DFT results

When Mg3Pd3SnSb2 in I-4m2 is calculated with r²SCAN, the width of the transparency window above the lowest plasmon is 0.00 eV, the hyperbolic bandwidth is 0.00 eV, the CIELAB chroma is 49, the L* is 74, the red–green coordinate a* is 29 and the b* is 40. When RbScI3 in P63/mmc is calculated with r2SCAN+rVV10, the width of the transparency window above the lowest plasmon is 2.63 eV, the hyperbolic bandwidth is 0.64 eV, the CIELAB chroma is 6, the L* is 38, the red–green coordinate a* is -1 and the b* is -6. We ran r²SCAN on MoOBr2 in C2/m and found that its width of the transparency window above the lowest plasmon is 0.28 eV, its hyperbolic bandwidth is 1.74 eV, its CIELAB chroma is 25, its L* is 56, its red–green coordinate a* is 20 and its b* is -15. We ran r2SCAN+rVV10 on Na2AlO2 in R-3m and found that its width of the transparency window above the lowest plasmon is 5.50 eV, its hyperbolic bandwidth is 2.61 eV, its CIELAB chroma is 8, its L* is 84, its red–green coordinate a* is -2 and its b* is 7. When CaIrN in P4/mmm is calculated with r2SCAN+rVV10, the width of the transparency window above the lowest plasmon is 0.00 eV, the hyperbolic bandwidth is 0.00 eV, the CIELAB chroma is 4, the L* is 79, the red–green coordinate a* is 1 and the b* is 3. When Ba2Zr2O5 in P4/mmm is calculated with r²SCAN, the width of the transparency window above the lowest plasmon is 0.00 eV, the hyperbolic bandwidth is 0.00 eV, the CIELAB chroma is 17, the L* is 54, the red–green coordinate a* is -1 and the b* is 17. We ran r2SCAN+rVV10 on Li5Ni3N3 in P-62m and found that its width of the transparency window above the lowest plasmon is 0.34 eV, its hyperbolic bandwidth is 0.78 eV, its CIELAB chroma is 1, its L* is 73, its red–green coordinate a* is 1 and its b* is 1. When Rb6HCl3 in P3m1 is calculated with r²SCAN, the width of the transparency window above the lowest plasmon is 3.09 eV, the hyperbolic bandwidth is 0.30 eV, the CIELAB chroma is 46, the L* is 19, the red–green coordinate a* is 42 and the b* is 18. We ran r²SCAN on CaMgAu in Pnma and found that its width of the transparency window above the lowest plasmon is 0.00 eV, its hyperbolic bandwidth is 0.00 eV, its CIELAB chroma is 1, its L* is 88, its red–green coordinate a* is -1 and its b* is 0.00. When LiCuS4 in Pna21 is calculated with r²SCAN, the width of the transparency window above the lowest plasmon is 0.00 eV, the hyperbolic bandwidth is 0.00 eV, the CIELAB chroma is 24, the L* is 41, the red–green coordinate a* is 24 and the b* is -2. When TlCu2Te2 in I4/mmm is calculated with r²SCAN, the width of the transparency window above the lowest plasmon is 0.00 eV, the hyperbolic bandwidth is 0.19 eV, the CIELAB chroma is 12, the L* is 66, the red–green coordinate a* is -3 and the b* is -11. We ran r²SCAN on Li4Mg2Pd3Si3 in P3m1 and found that its width of the transparency window above the lowest plasmon is 0.03 eV, its hyperbolic bandwidth is 0.00 eV, its CIELAB chroma is 70, its L* is 81, its red–green coordinate a* is 13 and its b* is 69. When TlNbS2 in P63/mmc is calculated with r²SCAN, the width of the transparency window above the lowest plasmon is 0.00 eV, the hyperbolic bandwidth is 0.36 eV, the CIELAB chroma is 15, the L* is 60, the red–green coordinate a* is 4 and the b* is -14. When Li2Mg4Hf9N14 in P-3m1 is calculated with r2SCAN+rVV10, the width of the transparency window above the lowest plasmon is 0.95 eV, the hyperbolic bandwidth is 0.25 eV, the CIELAB chroma is 36, the L* is 48, the red–green coordinate a* is 36 and the b* is 1. We ran r2SCAN+rVV10 on Y2HS2 in P4/nmm and found that its width of the transparency window above the lowest plasmon is 0.00 eV, its hyperbolic bandwidth is 0.46 eV, its CIELAB chroma is 10, its L* is 46, its red–green coordinate a* is 10 and its b* is -1. We ran r2SCAN+rVV10 on Ca2P in R-3m and found that its width of the transparency window above the lowest plasmon is 0.24 eV, its hyperbolic bandwidth is 0.30 eV, its CIELAB chroma is 16, its L* is 63, its red–green coordinate a* is -15 and its b* is 4.